Computed values

- Ca3BBiO3 [P63/mmc]: r2SCAN+D4 (remark: without LO-TO splitting) top zone-centre optical mode 1272 cm-1